ωB97M-V//r²SCAN+rVV10 predicts that the reaction HfBr3* + Cl* + HBr(g) → HfBr4* + HCl(g) at a top Hf atom (originally bonded to 4 O and 3 Cl) on surface-chlorinated monoclinic HfO<sub>2</sub>(-111) (Cl coverage: 9.2 atoms/nm²) (1.31 nm² cell) (remark: not checked against measurements; includes the strain of a crowded layer; may include a rearrangement of the surface) has a reaction energy of ligand uptake of 0.00 eV.

r²SCAN+rVV10 gives the reaction Si* + F* + SiCl4(g) → SiCl* + SiFCl3(g) at a top Si atom (originally bonded to 3 N and 1 F) on (0001)-oriented β-Si<sub>3</sub>N<sub>4</sub> with a mixed surface termination of F (6.0 per nm²) and NH (6.0 per nm²) (1.50 nm² cell) (remark: not checked against measurements) a reaction energy of ligand uptake of 0.12 eV.

r²SCAN+rVV10 predicts that the reaction Ga* + F* + CH4(g) → Ga(CH3)* + HF(g) at a top Ga atom (originally bonded to 3 F and 2 O) on fluorinated (010)-oriented beta-phase Ga<sub>2</sub>O<sub>3</sub>, fluorine areal density 11.6×10¹⁴ cm⁻² (1.37 nm² cell) (remark: not checked against measurements; the surface is metastable, as it has a lower form) has a reaction energy of ligand uptake of 1.06 eV.

ωB97M-V//r²SCAN+rVV10 predicts that the reaction Si* + F* + CH3SH(g) → Si(SCH3)* + HF(g) at a top Si atom (originally bonded to 3 O and 1 F) on α-cristobalite SiO<sub>2</sub>(101) slab with a surface concentration of 4.9 F atoms per nm² (1.63 nm² cell) (remark: not checked against measurements) has a reaction energy of ligand uptake of 0.80 eV.

rev-vdW-DF2//r²SCAN+rVV10 predicts that the reaction Zn* + F* + H(Me2amd)(g) → Zn(Me2amd)* + HF(g) (Me2amd = N,N'-dimethylacetamidinate) at a top Zn atom (originally bonded to 4 F and 1 O) on fluorinated wz-ZnO(10-10), 11.9 F nm⁻² (1.34 nm² cell) (remark: not checked against measurements; the surface is metastable, as it has a lower form) has a reaction energy of ligand uptake of -0.41 eV.

ωB97M-V//r²SCAN+rVV10 predicts that the reaction Mg* + THF(g) → Mg(THF)* at a top Mg atom (originally bonded to 5 Cl) on MgCl2(10-14) (1.56 nm² cell) (remark: not checked against measurements) has a reaction energy of ligand uptake of -1.23 eV.

ωB97M-V//r²SCAN+rVV10 predicts that the reaction Mg* + iPrOH(g) → Mg(OiPr)* + H* (on O) at a top Mg atom (originally bonded to 5 O) on pristine MgO(100) surface (1.41 nm² cell) (remark: not checked against measurements; a state may be metastable) has a reaction energy of ligand uptake of 0.35 eV.

HSE06-D3(BJ)//r²SCAN+rVV10 predicts that the reaction Zr(HCOO)* + F* + HCOOH(g) → Zr(HCOO)2* + HF(g) at a top Zr atom (originally bonded to 6 F) on β-ZrF<sub>4</sub> (-111) surface (1.80 nm² cell) (remark: not checked against measurements) has a reaction energy of ligand uptake of 0.08 eV.

HSE06-D3(BJ)//r²SCAN+rVV10 predicts that the reaction ZrCl* + F* + SiCl4(g) → ZrCl2* + SiFCl3(g) at a top Zr atom (originally bonded to 6 F) on β-ZrF4(100) (1.54 nm² cell) (remark: not checked against measurements) has a reaction energy of ligand uptake of -0.18 eV.

ωB97M-V//r²SCAN+rVV10 predicts that the reaction Ga(hfac)2* + F* + Hhfac(g) → Ga(hfac)3* + HF(g) at a top Ga atom (originally bonded to 5 F) on non-crystalline GaF<sub>3</sub> (1.39 nm² cell) (remark: not checked against measurements; a state may be metastable; crowded by its periodic images; one site of one small amorphous model) has a reaction energy of ligand uptake of 0.46 eV.

HSE06-D3(BJ)//r²SCAN+rVV10 gives the reaction Zn(CH3)* + F* + CH4(g) → Zn(CH3)2* + HF(g) at the added Zn atom (originally bonded to 5 F) on ZnF<sub>2</sub>(110) with an extra ZnF<sub>2</sub> formula unit (1.65 nm² cell) (remark: not checked against measurements; a state may be metastable) a reaction energy of ligand uptake of 1.86 eV.

r²SCAN+rVV10 gives the reaction Al(C2H5)2* + F* + C2H6(g) → Al(C2H5)3* + HF(g) at a top Al atom (originally bonded to 4 F and 2 O) on non-crystalline AlOF (in a rebuilt form of the surface, 1.39 nm² cell) (remark: not checked against measurements; a state may be metastable; one site of one small amorphous model) a reaction energy of ligand uptake of 4.58 eV.